First-principles data

Formula, Symmetry, Case, Functional, Remark, log₁₀(N_vac/N_host) for a trapped I fraction of 0.5 at T = 100 °C, log₁₀(N_vac/N_host) for a trapped I fraction of 0.5 at T = 400 °C, log₁₀(N_vac/N_host) for a trapped I fraction of 0.5 at T = 800 °C
RhSi, Pnma, I trapped at a vacancy of Si, PBEsol on rescaled r2SCAN geometries, "not checked against measurements; the lowest interstitial has a host atom off its site, which may take a high barrier to reach; the small cell strains the interstitial, raising its energy", -74.8, -41.3, -25.8